Calculated properties

r2SCAN on HSE06 geometries run on alpha-quartz SiO2 (P3221), Mg on Si's site next to Sn on Si's site, charge -1, spin 1/2, about C1 symmetry, nucleus: O with 2 Si at 1.61 to 1.63 Å, 4.64 Å from the atom with the most spin (remark: HSE06, which gave the structure, may spread the hole too far; in a test radical the isotropic part was over 25% off the all-electron value) finished: isotropic ¹⁷O hyperfine constant A_iso = -2.96 MHz, ¹⁷O dipolar hyperfine coupling T (A∥ = a_iso + 2T) = -4.90 MHz
r²SCAN run on amorphous In-Zn oxide (In:Zn = 1:2), Zn atom (bonded to 5 O; 2.45 Å from the defect) at interstitial H (charge +1; as a hydroxyl; nearest metals Zn at 2.4 Å, Zn at 2.5 Å, Zn at 2.6 Å, In at 2.7 Å and Zn at 3.0 Å) (remark: such values missed their lab check; a learned potential made the glass) finished: C_Q (e²qQ/h) of ⁶⁷Zn = 16.8 MHz, electric field gradient asymmetry parameter = 0.79
r2SCAN+rVV10//rev-vdW-DF2 run on SiHCl₃(ads) → SiHCl₂(ads) + Cl(ads) on Mo₃Si(110) (Si termination, I precoverage 5.9 nm⁻²), supercell area of 1.35 nm² (remark: the same calculation in rev-vdW-DF2 missed its lab check on clean surfaces' barriers; an adsorbed state may be short-lived; the layer rearranges into a higher form than its reference, and a lower one may exist; only an estimate, as no saddle converged) finished: reverse activation energy relative to the separately adsorbed products = 0.35 eV
r2SCAN+rVV10 run on S-covered Ru(101̄0) at a coverage of 2.2 S atoms/nm², starting from the clean surface, 0.92 nm² supercell (remark: r2SCAN+rVV10's magnetism here may be an artefact) finished: mean net atomic charge (Bader) before modification, surface Ru that gains 1 added S neighbours = -0.04 e, average Bader charge on surface Ru atoms with 1 added S, after surface modification = 0.09 e, mean Ru–Ru back-bond length before modification, for back bonds that stay intact, surface Ru bonded to 1 of the added S = 2.635 Å, final mean length of surviving Ru–Ru back bonds at surface Ru coordinated by 1 added S = 2.652 Å
optB86b-vdW on r2SCAN geometries run on ZrSi2 (Cmcm), Ir migration by the vacancy mechanism, on Si's site, paired with a vacancy of Si, axes c < a < b (remark: not checked against measurements) finished: Eb(solute–vacancy), with Eb > 0 for attraction = -0.22 eV
HSE06 run on hafnium silicate (I4₁/amd, tetragonal), F at the O position paired with Al at the Si position, charge +1, spin 1/2, about C1 symmetry, nucleus: Al with 3 O at 1.68 to 1.79 Å and 1 F at 1.73 Å, part of the defect, 1.79 Å from the atom with the most spin (remark: the isotropic part lacks core polarization) finished: isotropic ²⁷Al HFCC = -23.2 MHz, ²⁷Al anisotropic hyperfine constant b (A∥ = a + 2b) = 1.40 MHz
binary-encounter-Bethe (BEB) theory on G0W0 levels//ωB97X-D3(BJ) run on gaseous Co(CO)(NO)(NMe3), name: carbonyl(nitrosyl)(trimethylamine)cobalt (remark: not checked against measurements; spin-contaminated) finished: ⟨σ_ion v⟩ for Maxwellian electrons at kT_e = 2 eV = 9.3e-16 m³/s, ⟨σ_ion v⟩ for Maxwellian electrons at kT_e = 3 eV = 5.3e-15 m³/s, ⟨σ_ion v⟩ for Maxwellian electrons at kT_e = 5 eV = 2.8e-14 m³/s, ⟨σ_ion v⟩ for Maxwellian electrons at kT_e = 10 eV = 1.4e-13 m³/s
HSE06 run on monoclinic hafnium oxide (P2₁/c, monoclinic), Si at the Hf position paired with Ca at the Hf position, charge -1, spin 1/2, about C1 symmetry, nucleus: Hf with 7 O at 1.99 to 2.27 Å, 2.24 Å from the atom with the most spin (remark: this charge is never the stable one) finished: site spin magnetisation (Voronoi-cell integration) = -0.015 electrons, Ns↑ − Ns↓ in the atom's PAW sphere = -0.001 electrons, atomic p spin population ρp (PAW sphere) = -0.001 electrons, Nd↑ − Nd↓ in the atom's PAW sphere = -0.014 electrons
r2SCAN on r2SCAN+rVV10 geometries run on adsorbate-free Ge(100) with buckled Ge-Ge dimers in a p(2×2) arrangement, Cl atom (bonded to Ge of the surface; one of 2 alike) of the adsorbed product of the step MoO2Cl* → MoO2* + Cl* (earlier: MoO2Cl2 dissociates at its bond to Cl), θ = 0.78 nm⁻² (remark: the product may have lower forms) finished: initial-state Bader charge of Cl (no core hole) = -0.55 e, final-state Bader charge of Cl, including the core-hole charge = 0.08 e, increase in the adsorbate's Bader electron population with the core hole (an overestimate of the charge transfer) = 0.28, range of initial-state Cl 2p3/2 core-level shifts among like atoms (max − min) = 0.09 eV
r²SCAN run on amorphous gallium zinc oxide with an atomic Ga:Zn ratio of 5:1, Ga atom (bonded to 5 O; 2.68 Å from the defect) at interstitial H (charge -1; as a hydroxyl; nearest metals Ga at 2.5 Å, Zn at 2.6 Å, Ga at 2.7 Å, Zn at 2.8 Å and Ga at 3.0 Å) (remark: not checked against measurements; a learned potential made the glass; metals trap two of the electrons; without the cell's charged background, about 0.2 eV higher per unit of positive charge; with the core hole its sign may differ) finished: Ga 1s binding energy shift without final-state effects, relative to the Ga average in the defect-free film = -0.14 eV, initial-state gallium 1s core-electron binding energy minus that of the same atom without the defect = 0.13 eV
rev-vdW-DF2 run on bare rutile GeO₂(110), ordered monolayer of the thiol C4H10S (R-SH → RS* + H*, R = butyl, H* on a surface anion), 4.2 molecules/nm², 3 per cell (remark: not checked against measurements; sensitive to the slab's thickness; not every molecule is bonded to the surface; protons moved, so the layer isn't quite the equation's product) finished: ΔE_rxn per molecule (vs uncoated surface + gas, negative if favourable) = -1.38 eV, SAM formation energy per area vs the unfunctionalized surface and gas-phase precursor (favorable when negative) = -5.8 eV/nm²
LAK on r2SCAN geometries run on GaSb (F-43m) with Si on 3.12% of the Sb sites (5.5×10²⁰ cm⁻³), periodic array of neutral dopants, at the undoped r2SCAN+rVV10 lattice, no spin-orbit coupling (remark: not checked against measurements) finished: scattering potential of the dopant for valence band holes (product of cell volume and r.m.s. matrix element, wave vector change 0.52 Å⁻¹, 0.30 eV from the band edge) = 25 eV Å³
r2SCAN+rVV10 run on nitrogen-doped 2H-MoS₂ (P63/mmc) at a doping level of 5.8×10²⁰ atoms/cm³ (1.56% S-site substitution), bulk layered solid, periodic dopant array in the neutral charge state, lattice constrained to that of the undoped solid (r2SCAN+rVV10) (remark: not checked against measurements) finished: mean lattice strain Δa/a on cell relaxation = -0.184 %, c-axis lattice strain upon cell relaxation = -0.404 %, in-plane lattice strain (⊥ c) on relaxing the cell = -0.074 %, fractional lattice constant change divided by dopant number density = -3.19 Å^3, theoretical change in Eg due only to the lattice strain from the dopants = -0.020 eV
r2SCAN + harmonic transition-state theory run on MoN (Pnma), Cl migration by the interstitial mechanism, at rest Cl takes a site of N and pushes that atom out, in the fastest direction, along [010] (remark: not checked against measurements; the small cell strains the interstitial, raising its energy; the small cell strains the saddle, raising its energy; an unconverged hop may be higher; a lower path may have been missed; most of the impurity would be trapped at vacancies, so a measured diffusivity would be lower) finished: log₁₀ D (D in m²/s) at 100 °C = -73.5, log₁₀ D (D in m²/s) at 400 °C = -43.9, log₁₀ D (D in m²/s) at 800 °C = -30.1, apparent activation energy of the diffusion coefficient at 400 °C = 4.93 eV, log10 D0 (D0 in m²/s, T = 400 °C) = -6.9
optB88-vdW//rev-vdW-DF2 run on reaction CH₃CH(CH₃)OH* → CH₃CH(CH₃)O* + H* on Ir(111) precovered with 1.9 hfac per nm², 1.61 nm² cell, hfac: hexafluoroacetylacetonate (remark: the same calculation in rev-vdW-DF2 missed its lab check on clean surfaces' barriers; any barrier to entering the layer is left out) finished: TS energy vs. gas-phase reactant = -0.27 eV
r²SCAN run on amorphous In-Ga-Zn-O (In:Ga:Zn = 3:2:1), 12 Zn atoms, melt-quench model no. 7, without defects (remark: not checked against measurements; a learned potential made the glass) finished: average initial-state Zn 1s binding energy shift of the 10 atoms coordinated by 4 O, relative to the average over all Zn atoms = 0.10 eV
r²SCAN run on A-lanthanum oxide, Ti at the La position, total magnetic moment 0 μB for q = +1 and 1 μB for q = 0 (remark: such energies were too low in their lab check) finished: vertical photoionisation energy for electron release from charge state 0 = 1.89 eV
rev-vdW-DF2 with HSE06 band edges run on ordered Mg₀.₅Zn₀.₅O (Pmc2₁, orthorhombic), In at the Mg position, chemically ordered alloy, elemental reservoirs (Δμi = 0 for all species) (remark: not checked against measurements) finished: defect formation energy E^f for a mid-gap Fermi level = 2.27 eV, ground-state defect charge for EF − EV = Eg/2 = 1 e
rev-vdW-DF2 run on reaction CO₂* → CO* + O* on Mo(321) precovered with 9.0 CO per nm², supercell area of 1.11 nm² (remark: not checked against measurements; the layer rearranges into a higher form than its reference, and a lower one may exist; the surface itself rearranges; the layer rearranges into a lower form than its reference; the layer has a lower arrangement that the search missed; the search may have missed a lower arrangement of the layer) finished: reaction energy with each species adsorbed separately = -0.80 eV
HSE06 ΔSCF on r2SCAN geometries run on cubic gallium arsenide, S at the As position paired with N at the As position, charge +1, atom: N with 4 Ga at 2.03 to 2.10 Å, part of the defect (remark: such values missed their lab check; one k-point can split like atoms by about 0.3 eV) finished: N 1s XPS chemical shift vs. N on the As site (q = 0) = 0.30 eV
GGA-PBEsol run on nickel monoaluminide (Pm3̄m, cubic), randomly distributed substitutional Zr on Al sites, concentration 12% on the aluminum sublattice, 6.1 per 100 sites overall finished: shortest Zr–Zr distance = 2.92 Å, d_min(Zr–Al) = 2.85 Å, d_min(Zr–Ni) = 2.52 Å, shortest Al–Al distance = 2.75 Å, d_min(Al–Ni) = 2.32 Å, shortest Ni–Ni distance = 2.67 Å
ωB97M-V//ωB97X-D3(BJ) run on intermediate minimum on the potential energy surface for the gas-phase ligand exchange PtH₃F₃ + SiH₄ → PtH₄F₂ + SiH₃F, triplet, whose only reacting bonds are the old Pt-F and the new Si-F (remark: not checked against measurements; a species has a lower, rearranged form; strong spin-orbit coupling is left out) finished: H_rel (298 K, separated reactants as zero) = -196.0 kJ/mol
harmonic transition-state theory on optB88-vdW//rev-vdW-DF2 run on the reaction Sc(N(CH3)2)3* → Sc(N(CH3)2)2* + N(CH3)2* on Al/Sc-terminated Al3Sc(111) precovered with 3.4 N(CH3)2 per nm², 2.03 nm² cell (remark: the same calculation in rev-vdW-DF2 missed its lab check on clean surfaces' barriers; the layer rearranges into a higher form than its reference, and a lower one may exist; may be too fast, as any rise to the separated fragments isn't counted) finished: log10 of the reactive uptake coefficient at 300 °C, excluding site blocking by the layer = -4.6
binary-encounter-Bethe (BEB) theory on Hartree-Fock orbitals with an ωB97M-V threshold run on gaseous AlMe3(NHMe2), name: (dimethylamine)trimethylaluminium (remark: this method missed its lab check) finished: maximum total ionisation cross section by electron impact = 20.5 Å²